First-principles data

Calculations on Zn$_4$B$_6$O$_{13}$ (I$\bar{4}$3m) with py-sc-fermi, on r2SCAN's energies with HSE06's band edges yield a log10 of the dissolved donor concentration in cm⁻³ of 15.5.